With HSE06@PBE, we obtain for La2Zr2O7 [Fd-3m] a calculated electronic band gap of 5.8 eV.

Calculations on a sheet of HfTiGe2Te8 with r²SCAN yield a conduction band minimum below the vacuum level of 4.1 eV.

With r²SCAN, we obtain for a neutral Mo-on-V antisite in VMoN2 [P-3m1] (36-atom cell) an average outward displacement of the defect's nearest neighbors of 0.054 Å and a largest displacement magnitude among host-lattice atoms of 0.055 Å.

Experimentally, bulk Al2S3 (α, P61) has a band gap of 4.1 eV (300 K). With HSE06, we obtain for the (10-10) aluminium sulfide surface [No. 167] (3.5 Å thin film) a calculated direct band gap of 4.081 eV.

With PBEsol, we obtain for B2 MoW [Pm-3m] an atomic volume of 16 A^3/atom.

With PBEsol, we obtain for MnCoFe5Ni [No. 123] an enthalpy of formation of 0.1 eV/atom.

With PBEsol, we obtain for a neutral Cu vacancy (next to 12 Cu) in Cu7Ni [Fm-3m] (32-atom cell) an average outward displacement of the defect's nearest neighbors of -0.031 Å and a largest displacement magnitude among host-lattice atoms of 0.031 Å.

With LDA, we obtain for the (110) Sn4Ge3 surface [No. 12] (8.0 Å thin film) a calculated electronic band gap of 0.0 eV.